Formula, System, Functional, Remark, Bond length C-H [Å], Bond length C-O [Å], Bond length C-C [Å], Height above the adsorbate-free surface's top heavy atom [Å]
(101) surface of α-cristobalite SiO₂ with a single-silanol density of 4.9 nm⁻², "C atom (in C6H15O3Si; bonded to 2 H, O and C; one of 3 alike) of the adsorbed product of the step O-H* + Si(OEt)4 → O-Si(OEt)3* + EtOH, adsorbed at a surface density of 0.61 × 10¹⁴ per cm²", r2SCAN+rVV10, the product may have lower forms, 1.09, 1.44, 1.51, 1.8